Simulation summary

| Formula | Case | Method | Remark | Electric quadrupole coupling constant C_Q of the O-17 nucleus [MHz] |
|---|---|---|---|---|
| amorphous In-Ga oxide (In:Ga = 2:1) | O atom (bonded to 1 In and 2 Ga; 2.58 Å from the defect) at an O vacancy holding two H (charge +2; as one H on metal and a hydroxyl; the missing O was bonded to 3 In and 1 Ga; nearest metals In at 2.1 Å, Ga at 2.1 Å, In at 2.4 Å, In at 2.6 Å and In at 3.3 Å) | LAK on r2SCAN geometries | such values missed their lab check; a learned potential made the glass | 4.89 |